DFT results

Within PBEsol, a neutral Pd interstitial in Y3PdZn3Si2 (space group P31m) (27-atom cell, from the pure elements) is found to have a defect formation energy of 1.25 eV. A neutral Rb vacancy in Rb2TeO2F4 (space group I4/m) (36-atom cell, from the pure elements) was studied in MS0 (remark: doubtful: it includes the strain energy of another functional's geometry), where its defect formation energy equals 6.09 eV. Neutral interstitial gold in Au4Hf2ZrSn4 (space group #121) (33-atom supercell, elemental reference states) was studied in PET-MAD-S 1.6 (machine-learned potential), where its defect formation energy equals 0.46 eV. A neutral arsenic-site vacancy (site 2 of 4) in HfZr2Pd4As4 (space group #1) (33-atom supercell, elemental reference states) was studied in PET-OMat-S (machine-learned potential), where its defect formation energy equals 2.73 eV. A neutral zinc-site vacancy in Zn2TiO4 (space group #227) (28-atom supercell, elemental reference states) was studied in r2SCAN+rVV10, where its defect formation energy equals 6.16 eV. Within PBEsol, a neutral zinc-on-nickel antisite (site 1 of 2) in Ni6ZnSn (space group #187) (24-atom supercell, elemental reference states) is found to have a defect formation energy of -0.30 eV. Within r2SCAN+rVV10, a neutral W vacancy (site 3 of 3) in W3MoS2Te6 (space group Pmm2) (24-atom cell, from the pure elements) is found to have a defect formation energy of 2.38 eV. Within HSE06, a neutral Ta-on-Co antisite in TaRuCoZn (space group F-43m) (32-atom cell, from the pure elements) (remark: doubtful: it includes the strain energy of another functional's geometry) is found to have a defect formation energy of 2.26 eV.